Formula, System, Theory, Remark, Result
hydrogen atom adsorbed on the Si termination of CoSi2(111), "2.0 H atoms per nm², energetically preferred site", rev-vdW-DF2, this method missed its lab check on pure metals; the thin clean slab is slightly more stable with its upper planes slid, hydrogen adsorption energy E_ads referenced to gas-phase 1/2 H2 (negative values are exothermic) -0.36 eV
one HCl molecule on free-standing pristine hexagonal bilayer SiO2, -, HSE06-D3(BJ) on r2SCAN+rVV10 geometries, r2SCAN+rVV10 missed its lab check on the few such cases measured, E(physisorbed system) − E(clean surface) − E(free adsorbate) -0.192 eV; relative energy ΔE at the minimum within the pore (free-gas reference) 0.104 eV
AlCl3 on (111)-oriented diamond with a single hydrogen atom bonded to every surface carbon, "undissociated, 1.14 molecules/nm²", ωB97M-V//r2SCAN+rVV10, not checked against measurements, E_ads (vs. ½ Al2Cl6) 0.16 eV
TMA precursor adsorbed on bare Au(111), "undissociated, 0.86 molecules/nm²", r2SCAN+rVV10, this method missed its lab check; the real surface's reconstruction is left out, adsorption energy referenced to half a gas-phase Al2Me6 dimer -0.46 eV
"AlMe2Cl adsorbed on fluorinated α-Al2O3(0001), with 5.1 terminal F and 5.1 bridging F per nm²", "undissociated, 0.73 molecules/nm²", ωB97M-V//r2SCAN+rVV10, not checked against measurements, adsorption energy relative to ½ [AlMe2Cl]2 -1.07 eV
AlMe3 adsorbed on bare monoclinic HfO2(-111), "coverage 0.76 per nm², intact", RPBE-D3//r2SCAN+rVV10, not checked against measurements, adsorption energy referenced to half a gas-phase Al2Me6 dimer -1.46 eV
"single H2S molecule on a free-standing nanoporous h-BN monolayer (one N and its three nearest neighbours removed, 6 pore-edge atoms substituted by O)", -, HSE06-D3(BJ) on r2SCAN+rVV10 geometries, r2SCAN+rVV10 missed its lab check on the few such cases measured, E(physisorbed system) − E(clean surface) − E(free adsorbate) -0.310 eV
"AlMe3 adsorbed on fluorinated bixbyite Y2O3(111), with 9.3 F per nm²", "coverage 0.52 per nm², intact", r2SCAN+rVV10, not checked against measurements; one of several forms of this termination, adsorption energy referenced to half a gas-phase Al2Me6 dimer -1.64 eV
one Ar atom on free-standing monolayer 1H-MoS2 with one Mo vacancy, -, RPBE-D3(0) on r2SCAN+rVV10 geometries, r2SCAN+rVV10 missed its lab check on the few such cases measured, E(physisorbed system) − E(clean surface) − E(free adsorbate) -0.084 eV
boron atom adsorbed on the Al termination of Al3Ta(110), "1.4 B atoms per nm², energetically preferred site", RPBE on rescaled rev-vdW-DF2 geometries, the same calculation in rev-vdW-DF2 missed its lab check on pure metals, E_ads(B) vs. BH3(g) − 3/2 H2(g) (exothermic if < 0) 0.80 eV
TMA on Si(111) terminated by one Cl per top-layer Si atom, "undissociated, 0.87 molecules/nm²", r2SCAN+rVV10, "not checked against measurements; at best metastable, as a reacted form is lower in r2SCAN+rVV10", adsorption energy referenced to half a gas-phase Al2Me6 dimer 0.18 eV
F adatom on Rh(111), "1.8 F atoms per nm², energetically preferred site", RPBE on rescaled rev-vdW-DF2 geometries, the same calculation in rev-vdW-DF2 missed its lab check on pure metals, "adsorption energy (F taken from gaseous HF minus ½ H2, negative if exothermic) 0.32 eV"
"AlMe2Cl adsorbed on fluorinated anatase TiO2(001), with 4.7 terminal F per nm²", "undissociated, 0.78 molecules/nm²", r2SCAN+rVV10, not checked against measurements; the real surface's reconstruction is left out, adsorption energy relative to ½ [AlMe2Cl]2 -0.94 eV
"AlMe2Cl adsorbed on amorphous Si2N2O with 1.7 NH2, 3.4 OH and 3.4 NH per nm²", "coverage 0.85 per nm², intact", rev-vdW-DF2//r2SCAN+rVV10, "not checked against measurements; one small patch, and a learned potential made the glass; the surface is metastable, as it has a lower form", adsorption energy relative to ½ [AlMe2Cl]2 -0.79 eV
atomic Cl on the Si-terminated tetragonal MoSi2(112) surface, "1.2 Cl atoms per nm², energetically preferred site", RPBE on rescaled rev-vdW-DF2 geometries, the same calculation in rev-vdW-DF2 missed its lab check on pure metals, "adsorption energy (Cl taken from gaseous HCl minus ½ H2, negative if exothermic) -1.24 eV"
clean AlN(000-1)-2×2 with Al adatoms, "reaction GaCH3(g) → GaCH3* (adsorption of a growth species), 1.00 nm² cell", rev-vdW-DF2//r2SCAN+rVV10, not checked against measurements, adsorption energy E(surface + adsorbate) − E(surface) − E(free adsorbate) -2.26 eV
AlCl3 on 4H-SiC(0001) terminated by one OH group per surface Si atom, "undissociated, 1.02 molecules/nm²", ωB97M-V//r2SCAN+rVV10, not checked against measurements; an idealized termination, E_ads (vs. ½ Al2Cl6) -1.06 eV
one Ar atom on free-standing graphene with a six-atom hole (one ring), -, rev-vdW-DF2 on r2SCAN+rVV10 geometries, r2SCAN+rVV10 missed its lab check on the few such cases measured, E(physisorbed system) − E(clean surface) − E(free adsorbate) -0.095 eV
"AlCl3 on θ = 0.25 ML O (hcp hollows, 2×2) on Ru(0001)", "undissociated, 0.99 molecules/nm²", rev-vdW-DF2, not checked against measurements, E_ads (vs. ½ Al2Cl6) -1.57 eV
"AlMe3 adsorbed on bare cubic TaN(100), distorted", "undissociated, 0.65 molecules/nm²", rev-vdW-DF2, "the same calculation in r2SCAN+rVV10 missed its lab check; the thin slab distorts; the surface is metastable, as it has a lower form", adsorption energy referenced to half a gas-phase Al2Me6 dimer -1.61 eV
H/GaN(0001), "reaction InCH3(g) → InCH3* (adsorption of a growth species), θ(H) = 3/4, in-plane cell area 1.05 nm²", HSE06-D3(BJ)//r2SCAN+rVV10, not checked against measurements, adsorption energy E(surface + adsorbate) − E(surface) − E(free adsorbate) -2.42 eV
atomic P on the Al-terminated γ-TiAl(110) surface, "indices of the four-atom cell, 1.5 P atoms/nm², most stable site", BEEF-vdW on rescaled rev-vdW-DF2 geometries, the same calculation in rev-vdW-DF2 missed its lab check on pure metals, E_ads(P) vs. PH3(g) − 3/2 H2(g) (exothermic if < 0) -1.41 eV
one Kr atom on free-standing monolayer h-BN with a triangular nine-atom hole (six B and three N) whose 9 rim atoms each carry one H, -, RPBE-D3(0) on r2SCAN+rVV10 geometries, r2SCAN+rVV10 missed its lab check on the few such cases measured, E(physisorbed system) − E(clean surface) − E(free adsorbate) -0.164 eV
"one Ar atom + pristine 1L-MoSe2 (1H phase, no substrate)", -, RPBE-D3(0) on r2SCAN+rVV10 geometries, r2SCAN+rVV10 missed its lab check on the few such cases measured, E(physisorbed system) − E(clean surface) − E(free adsorbate) -0.093 eV
one N2 molecule on free-standing pristine monolayer 1H-MoS2, -, rev-vdW-DF2 on r2SCAN+rVV10 geometries, r2SCAN+rVV10 missed its lab check on the few such cases measured, E(physisorbed system) − E(clean surface) − E(free adsorbate) -0.091 eV
one Ne atom on free-standing pristine monolayer 1H-WSe2, -, HSE06-D3(BJ) on r2SCAN+rVV10 geometries, r2SCAN+rVV10 missed its lab check on the few such cases measured, E(physisorbed system) − E(clean surface) − E(free adsorbate) -0.032 eV; relative energy ΔE at the minimum within the pore (free-gas reference) 7.78 eV
S adatom on Ir(111), "1.7 S atoms per nm², energetically preferred site", RPBE on rescaled rev-vdW-DF2 geometries, the same calculation in rev-vdW-DF2 missed its lab check on pure metals, "adsorption energy Ead of sulfur with μ_S = E(H2S) − E(H2) (gas-phase molecules, Ead < 0 exothermic) -1.84 eV"
TMA precursor adsorbed on bare Cu(100), "undissociated, 0.99 molecules/nm²", rev-vdW-DF2, the same calculation in r2SCAN+rVV10 missed its lab check, adsorption energy referenced to half a gas-phase Al2Me6 dimer -0.55 eV
H-terminated GaP(001)-(2×2), "reaction P2(g) → P2* (adsorption of a growth species), one H on each dimer, 1.18 nm² cell", RPBE//r2SCAN+rVV10, not checked against measurements, adsorption energy (negative if bound) 0.18 eV
one He atom on free-standing graphene with a divacancy whose 4 rim atoms are replaced by N, -, rev-vdW-DF2 on r2SCAN+rVV10 geometries, r2SCAN+rVV10 missed its lab check on the few such cases measured, E(physisorbed system) − E(clean surface) − E(free adsorbate) -0.030 eV
H adatom on Pd(111), "1.7 H atoms per nm², energetically preferred site", RPBE on rescaled rev-vdW-DF2 geometries, the same calculation in rev-vdW-DF2 missed its lab check on pure metals, hydrogen adsorption energy E_ads referenced to gas-phase 1/2 H2 (negative values are exothermic) -0.43 eV
"AlCl3 on an initially clean (010) face of NiSi, orthorhombic Pnma cell, shortest axis b", "undissociated, 0.89 molecules/nm²", vdW-DF2, "not checked against measurements; the thin slab distorts; the surface is metastable, as it has a lower form", E_ads (vs. ½ Al2Cl6) -0.70 eV